Calculated properties

Task: estimate the LDA (VWN) result for orthorhombic MgRhCuZn (Pmmm, No. 47).
Answer: electronic density of states near the Fermi level (within about 0.2 eV) 0.275 states/eV per atom and average electron speed at the Fermi level 6.534 10⁵ m/s

Q: What does SOGGA give for orthorhombic TaRuCoCu (Pmmm, No. 47) (remark: without LO-TO splitting)?
A: The highest-frequency Γ mode without LO–TO splitting is 274 1/cm.

Q: What does LDA give for ThSi2-type YSi2 (I41/amd) (+1% biaxial strain in the (110) plane)?
A: The electronic density of states near the Fermi level (within about 0.2 eV) is 0.383 states/eV per atom, the strain energy is 2.134 meV atom⁻¹ and the avg. in-plane stress (+ = tension) is 1.941 GPa.

Task: estimate the MS-PBEl result for hexagonal Zr₆IrSb₂ (P-62m, No. 189).
Answer: electronic density of states near the Fermi level (within about 0.2 eV) 0.744 states/eV per atom

Task: estimate the HLE17 result for trigonal PbZn₅S₅Se (P3m1, No. 156).
Answer: calculated Eg (direct) 1.903 eV

Task: estimate the PBEsol result for monoclinic Y₂Ge₃Si₂ (C2/m, No. 12).
Answer: lowest optical phonon frequency at Γ (imaginary shown as negative) 86.41 1/cm

Q: What does WC give for tetragonal Cu₅Al₄ (I4/mmm, No. 139) (-3% axial strain along [100] at fixed cross-section)?
A: The electronic density of states near the Fermi level (within about 0.2 eV) is 0.305 states/eV per atom.

Task: estimate the MACE-MPA-0 (machine-learned potential) result for LaNb2Al4 (I4/mmm).
Answer: bulk modulus B0 105 GPa

Q: What does HSE06 give for tetragonal Cs₂CuAuI₆ (I4/mmm, No. 139)?
A: The calculated Eg (direct) is 1.577 eV.

Task: estimate the MN15-L result for triclinic C₂₀H₁₄F₄O₄ (P-1, No. 2) (under an applied pressure of 0.5 GPa).
Answer: calculated energy gap 2.75 eV

Task: estimate the r2SCAN result for PbZrO3 (R-3) (+0.5% uniaxial strain along [0001]).
Answer: average lateral strain -0.044 %

Q: What does r2SCAN give for tetragonal AuCu₂Li (I-4m2, No. 119) (+2.4% equibiaxial strain in (110))?
A: The electronic density of states near the Fermi level (within about 0.2 eV) is 0.253 states/eV per atom, the average electron speed at the Fermi level is 10.24 10⁵ m/s, the strain energy is 9.133 meV atom⁻¹ and the avg. in-plane stress (+ = tension) is 4.477 GPa.